Computed values

Task: estimate the B3LYP-D4/C-PCM with 12 explicit outer waters result for [Y(HO2)2(H2O)5]⁺(aq) (tricapped trigonal prismatic, singlet, ligand bound by 2 O and 2 OH, protonated at coordinated O ×2; ligand, in any protonation state: peroxide).
Answer: mean coordination bond length ⟨Y–O_lig⟩ 2.311 Å, mean bond length from Y to the ligand's OH 2.450 Å, d_avg(Y–OH₂) 2.457 Å, H-bond count with outer waters (solute as donor) 11 and no. of H-bonds accepted from outer H₂O 6

Q: What does HSE06 give for the point defect Fe_Ti in anatase titanium dioxide (charge 0, spin 2, about D2d symmetry, nucleus: O with 3 Ti at 1.88 to 2.01 Å, 4.27 Å from the atom with the most spin, mean of 4 alike)?
A: The oxygen-17 hyperfine interaction tensor eigenvalue closest to zero is 0.03 MHz, the principal component of A(¹⁷O) with the second-largest magnitude is 0.27 MHz, the ¹⁷O principal hyperfine coupling constant (largest in magnitude) is -0.63 MHz and the core-polarization contribution to the ¹⁷O isotropic hyperfine coupling constant is 0.05 MHz.

Q: What does r2SCAN give for an In atom (bonded to 5 O; 2.57 Å from the defect) at interstitial H (charge -1; as a hydroxyl; nearest metals Zn at 2.4 Å, Zn at 2.4 Å, In at 2.5 Å, In at 2.6 Å and Zn at 3.4 Å) in In-Zn-O in the amorphous phase (In:Zn at. ratio 1:3) (remark: not checked against measurements; a learned potential made the glass; it may ionize in a larger cell; metals trap two of the electrons, and in HSE06 such forms are almost never as stable as charge +1; without the cell's charged background, about 0.2 eV higher per unit of positive charge; with the core hole its sign may differ)?
A: The initial-state In 1s core-level shift (CLS) from the mean In binding energy in the defect-free film is 0.09 eV and the initial-state ΔBE(In 1s) vs. the same atom without the defect is 0.04 eV.

Task: estimate the B2GP-PLYP-D3(BJ)//ωB97X-D3(BJ) result for the gas-phase dissociative ionization e⁻ + SbCl2(SMe) → SbCl2 + SMe⁺ + 2 e⁻ (remark: not checked against measurements).
Answer: 0 K thermochemical threshold energy 11.66 eV

Q: What does PBEsol on r²SCAN geometries give for the point defect Au_Ti in titanium nitride (No. 225) (chemical potentials bounded by the elemental phases or spontaneous vacancy formation, competing compounds not considered) (remark: not checked against measurements)?
A: The dissolution energy of Au from bulk Au (Ti-rich) is 7.42 eV and the dissolution energy of Au from bulk Au (N-rich) is 4.88 eV.

Q: What does ωB97M-V without VV10//ωB97X-D3(BJ) give for gaseous NO2 (name: nitrogen dioxide) (remark: not checked against measurements)?
A: The isotropic static electronic polarizability is 2.78 Å³.

Q: What does HISS give for O-site vacancy in 2:1 Ga:Zn amorphous oxide (cation atomic ratio) (E_F at CBM, ½O2 as reference state, 168-atom structure no. 5) (remark: a learned potential made the glass; not checked against measurements; a lower path may be missing)?
A: The combined formation (lowest) and long-range migration energy, E_f + E_b, in the +2 charge state is 6.05 eV.

Q: What does r²SCAN+rVV10 give for one Ar atom in amorphous SiCN:H dielectric whose H atomic fraction is 39% (represented by Si36N22C28H54) (most favorable site in one cell, center to nearest glass atom 2.74 Å before insertion, shortest contact after insertion 2.75 Å for Ar–H, no thermal motion) (remark: the glass is a bond-switching model)?
A: The atoms-in-molecules (AIM) charge on argon is -0.01 e, the Δr_max of the host atoms is 0.03 Å and the energy cost of deforming the glass is 0.00 eV.